Relaxed structures from a DFT study of an O vacancy near the interface of SiO2 on Si(001)

They can include metastable forms and reference structures, such as a clean host or a free molecule. Learned potentials proposed many of the starting structures, and made any amorphous part.

A reaction's end (FH7O85Si166), relaxed in r2SCAN:
259
Lattice="12.1738 0 0 0 12.1738 0 -0.3008 0.1299 29.8115" pbc="T T T"
O 0.977 8.316 0.001
O 5.974 6.063 0.101
Si 9.368 11.249 0.094
O 3.821 1.37 0.217
Si 2.472 8.942 0.402
Si 2.268 0.915 0.541
O 10.429 10.095 0.479
Si 4.477 5.552 0.625
Si 11.733 7.673 0.629
Si 7.125 10.556 0.624
Si 5.298 1.906 0.707
Si 11.918 3.901 0.741
Si 7.463 6.611 0.67
Si 9.569 3.28 0.899
O 9.874 0.311 0.994
Si 2.33 10.971 1.684
Si 3.525 7.332 1.83
Si 6.123 0.062 1.93
Si 7.21 8.58 1.935
Si 10.915 9.427 1.921
Si 1.123 2.421 1.957
Si 8.419 4.96 2.037
Si 12.107 5.864 1.986
Si 4.82 3.73 2.061
Si 9.667 1.383 2.217
Si 5.334 7.994 3.249
Si 0.524 10.4 3.171
Si 4.182 11.541 3.154
Si 2.929 3.124 3.322
Si 1.773 6.626 3.266
Si 9.05 9.077 3.333
Si 7.815 0.67 3.439
Si 6.645 4.27 3.407
Si 10.256 5.539 3.393
Si 11.589 1.761 3.452
Si 3.556 1.202 4.571
Si 1.133 8.531 4.554
Si 4.758 9.785 4.641
Si 10.886 3.658 4.7
Si 2.373 4.9 4.731
Si 6 6.16 4.651
Si 8.45 10.942 4.678
Si -0.039 12.091 4.731
Si 7.21 2.466 4.789
Si 9.66 7.326 4.768
Si 1.791 0.586 6.029
Si 5.343 1.812 6.031
Si 11.531 7.946 6.032
Si 2.938 9.132 5.988
Si 6.603 10.347 6.023
Si 9.072 3.05 6.084
Si 0.532 4.279 6.059
Si 4.211 5.505 6.053
Si 7.81 6.713 6.07
Si 10.271 11.533 6.056
Si 9.678 1.205 7.408
Si 1.157 2.428 7.386
Si 4.786 3.65 7.399
Si 8.438 4.877 7.425
Si -0.065 6.107 7.406
Si 3.574 7.327 7.397
Si 7.212 8.536 7.422
Si 10.887 9.732 7.43
Si 2.369 10.943 7.397
Si 5.995 12.172 7.393
Si 7.835 0.61 8.749
Si 11.504 1.826 8.758
Si 2.972 3.042 8.766
Si 6.612 4.242 8.775
Si 10.28 5.488 8.765
Si 1.761 6.688 8.769
Si 5.397 7.913 8.785
Si 9.052 9.117 8.786
Si 0.54 10.365 8.771
Si 4.184 11.546 8.768
Si 3.58 1.21 10.129
Si 7.246 2.426 10.135
Si 10.906 3.656 10.127
Si 2.378 4.857 10.141
Si 5.995 6.063 10.148
Si 9.646 7.274 10.148
Si 1.133 8.518 10.106
Si 4.799 9.74 10.141
Si 8.446 10.969 10.119
Si -0.064 12.195 10.135
Si 1.753 0.62 11.511
Si 5.42 1.804 11.486
Si 9.075 3.061 11.494
Si 0.571 4.225 11.506
Si 4.183 5.457 11.541
Si 7.825 6.645 11.523
Si 11.489 7.89 11.47
Si 2.956 9.106 11.459
Si 6.629 10.365 11.491
Si 10.271 11.592 11.477
Si -0.023 6.066 12.825
Si 7.205 8.512 12.813
Si 10.845 9.729 12.785
Si 2.34 10.92 12.801
Si 9.694 1.254 12.858
Si 1.183 2.425 12.941
Si 4.824 3.601 12.878
Si 8.452 4.83 12.932
Si 3.543 7.315 12.866
Si 6.034 12.183 12.883
Si 9.015 9.151 14.148
Si 0.504 10.267 14.124
Si 7.881 0.688 14.24
Si 10.364 5.471 14.195
Si 5.382 7.948 14.18
Si 4.153 11.519 14.157
Si 11.492 1.83 14.283
Si 3.06 2.974 14.309
Si 6.598 4.191 14.31
Si 1.752 6.654 14.262
Si 5.987 6.14 15.506
Si 9.745 7.356 15.462
Si 8.416 10.981 15.524
Si -0.114 12.053 15.499
Si 2.521 4.856 15.616
Si 1.048 8.483 15.587
Si 4.781 9.747 15.572
Si 3.596 1.067 15.651
Si 10.928 3.69 15.658
Si 7.181 2.363 15.796
Si 7.944 6.592 16.676
Si 2.832 9.318 16.834
Si 6.441 10.897 16.812
Si 1.784 12.24 16.841
Si 8.908 3.565 16.933
Si 0.687 4.319 16.936
Si 10.33 11.237 16.868
Si 5.549 1.024 17.019
Si 4.316 5.555 17.031
Si 11.307 8.247 17
O 8.272 5.062 17.159
O 2.335 10.785 17.353
O 10.81 9.764 17.531
O 0.451 5.779 17.615
H 4.81 4.332 17.733
O 7.856 7.64 17.929
H 10.094 12.121 18.04
O 1.27 0.732 18.236
O 1.031 3.32 18.176
O 3.065 8.4 18.178
O 6.87 10.161 18.228
O 9.315 3.191 18.475
Si 11.669 6.585 18.653
Si 4.139 7.28 18.67
O 10.368 5.653 18.945
Si 7.025 8.671 18.854
Si 1.586 2.085 19.048
O 5.535 8.064 18.984
H 11.415 9.922 19.134
Si 4.608 1.355 19.208
O 3.196 2.193 19.219
Si 9.743 4.303 19.594
O 4.329 12.033 19.821
O 0.335 6.789 20.013
F 11.816 9.867 19.987
O 3.715 6.655 20.112
O 5.593 2.176 20.197
O 7.857 8.833 20.232
O 0.8 2.006 20.458
O 10.884 3.595 20.466
O 8.474 4.742 20.465
H 2.101 11.086 20.591
O 6.103 5.771 20.761
O 7.96 1.471 21.035
O 10.552 1.004 21.053
Si 11.54 2.295 21.149
Si 3.443 11.433 21.065
O 8.765 11.176 21.154
H 1.586 9.043 21.305
Si 4.719 6.38 21.36
Si 6.542 2.071 21.502
Si 7.291 4.984 21.515
Si 8.094 9.754 21.55
Si 9.114 0.505 21.623
Si 0.454 7.16 21.583
O 4.119 10.116 21.706
O 1.615 8.249 21.847
O 11.161 7.668 22.028
O 6.76 3.561 22.086
O 3.343 0.398 22.209
O 5.075 7.734 22.161
O 6.648 9.933 22.238
O 4.073 5.245 22.3
O 0.829 5.857 22.487
O 5.857 1.137 22.646
O 9.072 9.071 22.622
Si 5.201 9.29 22.565
O 11.754 2.698 22.699
O 7.736 5.893 22.783
O 9.061 0.656 23.238
Si 4.333 1.174 23.22
O 3.865 2.712 23.197
O 9.897 4.581 23.181
Si 10.308 8.262 23.247
Si 3.877 4.27 23.565
Si 10.991 3.578 23.822
Si 8.913 5.671 23.87
Si 1.079 5.446 24.033
O 9.705 7.048 24.146
O 2.437 4.608 24.196
O 11.253 9.169 24.208
O 4.992 9.44 24.174
O 11.31 0.267 24.444
Si 9.877 0.998 24.584
O -0.099 4.48 24.604
O 4.253 0.468 24.684
O 5.032 4.52 24.679
O 10.166 2.577 24.788
O 1.151 6.775 24.937
O 1.707 12.004 24.962
O 4.798 7.064 25.119
O 8.353 5.103 25.266
Si 5.434 8.517 25.435
O 7.06 8.5 25.598
Si 0.226 12.174 25.595
Si 3.095 0.118 25.763
Si 11.171 9.396 25.82
O 9.074 0.478 25.869
Si 4.936 5.633 25.85
O 9.583 9.438 26.103
O -0.25 10.769 26.282
Si 1.12 7.406 26.422
O 2.263 8.55 26.493
O 0.317 1.327 26.563
O 11.864 8.154 26.612
Si 8.066 9.276 26.614
O 2.914 1.412 26.73
Si 7.728 5.086 26.747
O 3.664 5.253 26.749
O 3.319 11.026 26.739
O 6.262 5.762 26.755
O 7.459 10.771 26.79
O 4.822 8.989 26.864
O 7.438 3.568 27.201
Si 8.292 12.109 27.157
Si 3.33 9.494 27.251
Si 1.558 1.936 27.457
O 1.366 6.212 27.512
O 1.738 3.558 27.613
O 7.285 1.044 27.744
O 8.722 5.892 27.747
Si 2.458 5.022 27.784
O 8.159 8.488 28.024
O 9.331 11.725 28.34
Si 7.288 2.516 28.407
Si 8.732 7.163 28.785
O 3.029 9.38 28.843
O 1.276 1.215 28.884
H -0.155 4.265 29.143
H 6.029 10.467 29.198
O 5.899 2.592 29.253
O 8.569 2.797 29.347
O 3.134 5.193 29.254
O 10.264 7.426 29.319

A reaction's end (FH7O85Si166), relaxed in r2SCAN:
259
Lattice="12.1738 0 0 0 12.1738 0 -0.3008 0.1299 29.8115" pbc="T T T"
O 0.963 8.325 -0.003
O 5.979 6.065 0.097
Si 9.368 11.246 0.125
O 3.818 1.39 0.211
Si 2.458 8.948 0.401
Si 2.269 0.921 0.541
O 10.431 10.086 0.481
Si 4.489 5.548 0.632
Si 11.725 7.672 0.625
Si 7.124 10.567 0.635
Si 5.293 1.927 0.702
Si 11.918 3.908 0.728
Si 7.468 6.609 0.664
Si 9.571 3.284 0.894
O 9.895 0.302 1.022
Si 2.331 10.982 1.682
Si 3.526 7.341 1.816
Si 6.123 0.085 1.925
Si 1.126 2.437 1.947
Si 7.216 8.585 1.926
Si 10.918 9.427 1.926
Si 8.425 4.967 2.034
Si 12.11 5.868 1.978
Si 4.827 3.74 2.074
Si 9.675 1.397 2.222
Si 4.183 11.567 3.146
Si 5.335 8.015 3.233
Si 0.524 10.42 3.165
Si 2.926 3.147 3.317
Si 1.773 6.647 3.255
Si 9.048 9.098 3.329
Si 7.815 0.697 3.434
Si 6.653 4.291 3.409
Si 10.258 5.561 3.384
Si 11.595 1.789 3.451
Si 1.14 8.556 4.543
Si 3.556 1.228 4.562
Si 6.006 6.191 4.636
Si 4.767 9.811 4.626
Si 10.89 3.687 4.692
Si 2.375 4.928 4.721
Si 8.455 10.97 4.667
Si -0.035 12.116 4.725
Si 7.217 2.491 4.787
Si 9.667 7.352 4.757
Si 1.794 0.618 6.021
Si 5.343 1.849 6.018
Si 0.532 4.318 6.047
Si 4.216 5.546 6.032
Si 11.536 7.983 6.018
Si 2.945 9.168 5.972
Si 6.609 10.381 6.009
Si 10.272 11.568 6.048
Si 9.078 3.083 6.075
Si 7.815 6.747 6.054
Si 6.001 0.038 7.375
Si 9.68 1.242 7.399
Si 1.157 2.468 7.367
Si 4.795 3.699 7.374
Si 8.447 4.915 7.407
Si -0.06 6.15 7.391
Si 3.585 7.368 7.377
Si 7.225 8.573 7.403
Si 10.896 9.769 7.42
Si 2.377 10.976 7.386
Si 7.831 0.66 8.738
Si 11.507 1.871 8.742
Si 2.975 3.107 8.727
Si 10.283 5.537 8.747
Si 1.767 6.745 8.744
Si 6.621 4.289 8.753
Si 5.412 7.953 8.762
Si 9.058 9.161 8.771
Si 0.547 10.409 8.763
Si 4.195 11.59 8.75
Si -0.059 0.072 10.12
Si 3.589 1.281 10.074
Si 7.244 2.484 10.122
Si 10.911 3.708 10.104
Si 2.385 4.922 10.107
Si 6.018 6.111 10.127
Si 9.652 7.321 10.135
Si 1.142 8.563 10.098
Si 4.822 9.78 10.115
Si 8.449 11.017 10.097
Si 2.982 9.16 11.43
Si 1.775 0.715 11.457
Si 5.401 1.871 11.457
Si 9.079 3.126 11.473
Si 0.578 4.3 11.469
Si 4.196 5.515 11.499
Si 7.837 6.701 11.52
Si 11.49 7.94 11.46
Si 6.644 10.404 11.478
Si 10.266 11.647 11.455
Si 2.389 11.021 12.713
Si 6.022 0.066 12.826
Si 9.692 1.319 12.827
Si -0.029 6.114 12.818
Si 3.589 7.369 12.832
Si 7.239 8.566 12.827
Si 10.84 9.785 12.762
Si 1.195 2.515 12.896
Si 4.793 3.669 12.855
Si 8.469 4.889 12.931
Si 0.543 10.411 13.986
Si 4.168 11.582 14.127
Si 7.847 0.753 14.17
Si 11.505 1.931 14.218
Si 10.376 5.523 14.232
Si 1.784 6.727 14.194
Si 5.408 8.001 14.189
Si 9.049 9.193 14.185
Si 3.033 3.069 14.317
Si 6.581 4.244 14.259
Si 1.166 8.651 15.38
Si -0.08 12.17 15.385
Si 6.028 6.171 15.498
Si 9.827 7.41 15.539
Si 8.406 11.086 15.472
Si 3.602 1.132 15.616
Si 2.478 4.972 15.637
Si 4.811 9.825 15.567
Si 7.125 2.411 15.721
Si 10.917 3.704 15.684
Si 7.996 6.579 16.693
Si 10.338 11.439 16.735
Si 1.779 0.151 16.776
Si 11.502 8.546 16.807
Si 2.846 9.415 16.8
Si 6.473 10.956 16.808
Si 8.846 3.515 16.904
Si 5.529 1.073 17.011
Si 0.627 4.449 16.976
Si 4.326 5.609 17.014
O 8.36 5.062 17.213
O 10.813 9.962 17.267
O 2.304 10.869 17.333
O 0.175 5.917 17.601
H 4.77 4.377 17.735
H 10.125 0.156 17.906
O 7.774 7.619 17.92
O 1.23 0.898 18.116
H -0.003 8.174 18.063
O 3.029 8.439 18.124
O 1.1 3.517 18.247
O 6.901 10.177 18.207
O 8.998 2.893 18.422
Si 4.113 7.332 18.642
Si 6.992 8.682 18.835
Si 1.551 2.176 19.038
O 10.625 4.798 19.002
Si 11.502 6.125 18.976
O 5.479 8.137 18.984
F 10.4 7.263 19.064
Si 4.578 1.35 19.217
O 3.161 2.194 19.302
Si 9.525 3.832 19.64
O 4.298 12.012 19.789
O 3.682 6.716 20.112
O 5.633 2.096 20.2
O 0.36 6.307 20.178
O 7.781 8.752 20.238
O 8.352 4.671 20.343
O 0.659 2.005 20.388
H 2.105 11.005 20.583
O 10.341 3.007 20.717
O 6.033 5.707 20.804
Si 3.44 11.383 21.041
O 8.02 1.381 21.099
H 2.392 7.895 21.061
O 8.667 11.059 21.153
O 10.657 0.604 21.303
Si 11.471 2.018 21.258
Si 4.659 6.34 21.378
Si 6.576 1.981 21.512
Si 7.258 4.911 21.494
Si 8.075 9.62 21.568
Si 9.099 0.325 21.707
Si 0.516 6.914 21.67
O 1.71 7.994 21.735
O 4.181 10.092 21.674
O 6.772 3.483 22.089
O 11.313 7.638 22.075
O 3.335 0.35 22.189
O 4.995 7.677 22.207
O 3.95 5.216 22.296
O 6.681 9.764 22.358
O 5.859 1.055 22.643
O 0.758 5.642 22.641
O 9.15 8.958 22.554
Si 5.18 9.234 22.599
O 11.808 2.585 22.739
O 7.798 5.814 22.729
Si 4.328 1.122 23.199
O 3.89 2.671 23.16
O 9.985 4.539 23.177
Si 10.376 8.198 23.248
O 8.955 0.447 23.319
Si 3.852 4.218 23.568
Si 10.997 3.463 23.839
Si 8.96 5.604 23.841
O 9.749 6.983 24.126
Si 1.052 5.274 24.18
O 11.265 9.128 24.239
O 4.918 9.413 24.197
O 2.439 4.479 24.294
O 11.258 0.206 24.48
Si 9.806 0.898 24.609
O 5.032 4.509 24.646
O 4.225 0.434 24.668
O 10.058 2.489 24.718
O -0.106 4.279 24.736
O 1.108 6.639 25.029
O 1.669 11.985 24.952
O 4.786 7.038 25.133
O 8.373 5.058 25.236
Si 5.405 8.497 25.449
O 7.034 8.499 25.59
Si 0.198 12.14 25.613
Si 3.064 12.262 25.744
Si 4.937 5.599 25.843
Si 11.161 9.361 25.848
O 9.038 0.454 25.933
O 9.567 9.42 26.102
O -0.253 10.73 26.313
Si 1.101 7.356 26.476
O 2.242 8.504 26.491
O 0.297 1.302 26.569
O 11.846 8.114 26.646
Si 8.047 9.255 26.615
O 2.894 1.381 26.716
Si 7.748 5.046 26.72
O 6.278 5.717 26.724
O 3.286 10.99 26.71
O 3.674 5.22 26.757
O 7.433 10.741 26.828
O 4.798 8.961 26.881
O 7.46 3.528 27.18
Si 3.3 9.467 27.245
Si 8.253 12.082 27.209
Si 1.547 1.913 27.453
O 1.743 3.533 27.614
O 1.382 6.19 27.587
O 8.73 5.862 27.728
O 7.244 1.016 27.794
Si 2.475 4.989 27.806
O 8.145 8.448 28.01
Si 7.279 2.509 28.412
O 9.315 11.716 28.37
Si 8.733 7.132 28.772
O 3.001 9.382 28.834
O 1.272 1.196 28.882
H -0.157 4.278 29.131
O 5.888 2.63 29.248
H 6.041 10.485 29.2
O 3.162 5.145 29.269
O 10.26 7.415 29.311
O 8.56 2.791 29.352

A reaction's end (FH7O85Si166), relaxed in r2SCAN:
259
Lattice="12.1738 0 0 0 12.1738 0 -0.3008 0.1299 29.8115" pbc="T T T"
O 0.973 8.316 0.001
O 5.975 6.064 0.101
Si 9.364 11.248 0.097
O 3.819 1.373 0.212
Si 2.469 8.942 0.399
Si 2.266 0.92 0.541
O 10.427 10.095 0.48
Si 4.479 5.554 0.627
Si 11.73 7.673 0.63
Si 7.122 10.556 0.626
Si 5.297 1.909 0.7
Si 11.917 3.901 0.74
Si 7.463 6.612 0.673
Si 9.568 3.282 0.895
O 9.872 0.312 0.993
Si 2.329 10.972 1.68
Si 3.524 7.334 1.829
Si 6.121 0.066 1.928
Si 7.209 8.58 1.937
Si 10.913 9.427 1.922
Si 1.123 2.423 1.958
Si 8.419 4.96 2.037
Si 12.106 5.863 1.985
Si 4.821 3.73 2.06
Si 9.665 1.385 2.215
Si 5.333 7.994 3.249
Si 0.524 10.4 3.168
Si 4.181 11.543 3.151
Si 2.93 3.125 3.321
Si 1.773 6.626 3.265
Si 9.049 9.077 3.334
Si 7.814 0.671 3.437
Si 6.645 4.27 3.407
Si 10.256 5.539 3.393
Si 11.587 1.762 3.451
Si 3.556 1.202 4.569
Si 1.133 8.531 4.552
Si 4.758 9.786 4.639
Si 10.886 3.658 4.699
Si 2.374 4.9 4.73
Si 6 6.16 4.65
Si 8.45 10.943 4.676
Si -0.039 12.091 4.729
Si 7.211 2.465 4.789
Si 9.66 7.326 4.768
Si 1.791 0.585 6.027
Si 5.343 1.811 6.03
Si 11.532 7.946 6.03
Si 2.938 9.131 5.986
Si 6.603 10.347 6.021
Si 9.073 3.049 6.084
Si 0.533 4.279 6.057
Si 4.211 5.505 6.052
Si 7.81 6.712 6.069
Si 10.271 11.533 6.054
Si 9.679 1.204 7.406
Si 1.156 2.426 7.384
Si 4.786 3.649 7.397
Si 8.439 4.876 7.424
Si -0.063 6.106 7.403
Si 3.574 7.326 7.396
Si 7.212 8.536 7.42
Si 10.888 9.731 7.428
Si 2.369 10.941 7.396
Si 5.995 12.171 7.392
Si 7.836 0.607 8.746
Si 11.506 1.824 8.757
Si 2.971 3.04 8.763
Si 6.613 4.24 8.774
Si 10.282 5.487 8.762
Si 1.762 6.688 8.768
Si 5.398 7.912 8.783
Si 9.053 9.116 8.784
Si 0.54 10.364 8.77
Si 4.185 11.544 8.767
Si 3.577 1.207 10.127
Si 7.247 2.423 10.132
Si 10.907 3.655 10.124
Si 2.378 4.854 10.138
Si 5.997 6.063 10.144
Si 9.649 7.272 10.144
Si 1.132 8.517 10.106
Si 4.8 9.737 10.14
Si 8.449 10.968 10.117
Si -0.064 12.192 10.136
Si 1.753 0.616 11.513
Si 5.418 1.802 11.479
Si 9.077 3.057 11.489
Si 0.572 4.221 11.504
Si 4.183 5.456 11.534
Si 7.83 6.642 11.517
Si 11.49 7.889 11.471
Si 2.956 9.106 11.459
Si 6.633 10.362 11.488
Si 10.272 11.588 11.48
Si -0.025 6.061 12.822
Si 7.221 8.51 12.808
Si 10.844 9.725 12.791
Si 2.338 10.915 12.806
Si 9.697 1.253 12.857
Si 1.181 2.422 12.941
Si 4.824 3.601 12.87
Si 8.453 4.824 12.926
Si 3.542 7.313 12.861
Si 6.032 12.181 12.874
Si 0.502 10.267 14.133
Si 7.877 0.687 14.227
Si 10.362 5.462 14.191
Si 5.394 7.94 14.16
Si 9.022 9.143 14.162
Si 4.156 11.518 14.155
Si 11.494 1.821 14.289
Si 3.063 2.974 14.3
Si 6.598 4.186 14.302
Si 1.749 6.655 14.258
Si 5.996 6.139 15.495
Si 9.765 7.34 15.47
Si 8.425 10.995 15.515
Si -0.12 12.047 15.516
Si 3.601 1.074 15.646
Si 2.513 4.855 15.607
Si 1.038 8.475 15.594
Si 4.816 9.739 15.554
Si 10.927 3.684 15.658
Si 7.179 2.357 15.786
Si 7.953 6.582 16.671
Si 2.856 9.323 16.778
Si 6.457 10.904 16.806
Si 1.794 12.244 16.834
Si 8.903 3.553 16.927
Si 0.688 4.311 16.936
Si 10.324 11.221 16.888
Si 5.55 1.026 17.02
Si 4.311 5.57 17.008
Si 11.304 8.246 17.036
O 8.261 5.047 17.155
O 2.391 10.794 17.309
O 10.739 9.731 17.472
O 0.462 5.766 17.628
H 4.798 4.368 17.75
O 7.85 7.623 17.93
H 10.083 12.111 18.053
O 1.304 0.71 18.25
O 1.036 3.296 18.163
O 3.044 8.432 18.189
O 6.892 10.162 18.218
O 9.295 3.171 18.471
Si 11.666 6.557 18.668
Si 4.144 7.289 18.652
Si 7.031 8.671 18.841
O 10.358 5.624 18.928
O 5.526 8.088 18.957
Si 1.593 2.075 19.052
H 1.75 8.983 19.107
Si 4.618 1.364 19.217
O 3.203 2.197 19.237
F 0.97 9.359 19.494
Si 9.727 4.283 19.587
O 4.353 12.043 19.84
O 0.321 6.688 20.051
O 3.714 6.672 20.095
O 5.604 2.186 20.206
O 7.842 8.818 20.232
O 0.794 2.005 20.456
O 10.859 3.573 20.47
O 8.459 4.741 20.452
H 2.101 11.155 20.609
O 6.088 5.774 20.768
O 7.97 1.482 21.049
O 10.557 0.983 21.064
O 8.752 11.171 21.128
Si 3.448 11.459 21.078
Si 11.534 2.285 21.152
Si 4.702 6.389 21.358
H 1.71 8.895 21.414
Si 6.55 2.083 21.514
Si 7.287 4.994 21.512
Si 8.082 9.752 21.539
Si 9.111 0.491 21.619
Si 0.451 7.091 21.611
O 4.094 10.114 21.704
O 1.694 8.076 21.918
O 11.199 7.75 22.004
O 6.763 3.574 22.097
O 3.365 0.409 22.235
O 5.065 7.742 22.156
O 6.636 9.941 22.227
O 4.038 5.261 22.295
O 0.71 5.777 22.534
O 9.069 9.081 22.613
Si 5.19 9.298 22.56
O 5.872 1.153 22.666
O 11.747 2.69 22.703
O 7.751 5.908 22.77
O 9.053 0.602 23.236
Si 4.349 1.191 23.24
O 3.871 2.725 23.198
O 9.907 4.583 23.185
Si 10.319 8.287 23.235
Si 3.86 4.283 23.563
Si 10.975 3.556 23.832
Si 8.925 5.681 23.86
Si 1.038 5.404 24.074
O 9.737 7.052 24.116
O 2.418 4.6 24.202
O 11.248 9.194 24.212
O 4.989 9.451 24.169
O 11.312 0.271 24.443
Si 9.863 0.971 24.577
O 4.262 0.487 24.705
O -0.116 4.419 24.663
O 5.019 4.54 24.671
O 10.118 2.557 24.768
O 1.114 6.747 24.956
O 1.708 12.019 24.965
O 4.795 7.077 25.114
O 8.357 5.13 25.26
Si 5.431 8.528 25.43
O 7.057 8.507 25.594
Si 0.226 12.186 25.597
Si 3.094 0.128 25.771
Si 4.929 5.647 25.848
Si 11.166 9.411 25.826
O 9.072 0.45 25.867
O 9.577 9.447 26.106
O -0.252 10.782 26.288
Si 1.109 7.407 26.429
O 2.259 8.547 26.478
O 0.314 1.341 26.562
O 11.858 8.168 26.617
Si 8.06 9.279 26.618
O 2.91 1.419 26.742
Si 7.726 5.095 26.74
O 3.656 5.271 26.747
O 6.258 5.768 26.748
O 3.308 11.029 26.74
O 7.445 10.769 26.802
O 4.816 8.997 26.859
O 7.438 3.575 27.19
Si 3.32 9.494 27.244
Si 8.286 12.105 27.161
Si 1.552 1.948 27.46
O 1.362 6.224 27.53
O 1.736 3.569 27.612
O 7.285 1.052 27.735
O 8.719 5.894 27.747
Si 2.455 5.032 27.789
O 8.155 8.486 28.023
O 9.325 11.725 28.343
Si 7.287 2.524 28.398
Si 8.73 7.164 28.787
O 3.019 9.373 28.834
O 1.268 1.227 28.887
H -0.155 4.266 29.142
O 5.898 2.597 29.245
H 6.027 10.465 29.2
O 8.567 2.804 29.34
O 3.139 5.194 29.255
O 10.262 7.427 29.319
